First-principles data

Crystal, System, Functional, Zero-point energy EZP [eV]
gaseous Zn(NEt2)2, name: bis(diethylamido)zinc, ωB97X-D3(BJ), 7.562